TiMnO4 (space group P2/c, #13), (001) surface, thickness t = 7.3 Å | DFT-HSE06 (remark: not the ground state) | ⟨dNN⟩: 1.834 Å | film thickness t from the outermost nuclear positions: 6.380 Å | minimum distance between any two atoms: 1.787 Å
BaAs2P (space group C2/m, #12), (001) surface, thickness t = 9.0 Å | HSEsol | calculated lowest direct bandgap: 0.470 eV
D022 NbPd3, Si_{Pd} (site 1 of 2), 3.7% Si doping | OFR2 | N(E) within ~0.4 eV of EF: 0.510 states/eV per atom
Ti3Nb2Al2C3 (space group R-3m, #166), neutral Ti_{Al}, 40-atom host supercell, chemical potentials taken from the elemental phases | DFT-r2SCAN | E_form: 1.1 eV
BaAg3In4 (space group P4/mmm, #123) | PET-OMAD-S (machine-learned potential) | elastic constant C44: 16.62 GPa | Hill-averaged Poisson ratio: 0.365
CdHg2STe2 (space group C2, #5), neutral V_{Cd}, 24-atom host supercell, chemical potentials taken from the elemental phases | DFT-PBEsol | E_form: 2.0 eV
BS₂ (space group P2₁/c, no. 14), Zn-for-B substitution (site 2 of 2), 1/8 substitution | PBEsol+D3 | total magnetic moment per cell: 0.994 μ_B | largest local spin magnetic moment μ_spin: 0.213 μ_B
HfPdGa2 (space group Pnma, #62), (100) surface, thickness t = 9.8 Å | DFT-HSE06 (remark: doubtful: it includes the strain energy of another functional's geometry) | surface energy: 1.9 J/m^2